Crystal  Space group  Method  Remark  Highest zone-center phonon [cm⁻¹]
ordered PbZr₀.₅Ti₀.₅O₃  P4mm  HSE  without LO-TO splitting  788
Na₈Li(CN₂)₃(N₃)₃  P4/mmm  r²SCAN  without LO-TO splitting  2132
dialuminium titanium pentaoxide  P1̄  r²SCAN  without LO-TO splitting  878
Lu₄Hf₃O₁₂  P1̄  PBE0  without LO-TO splitting  744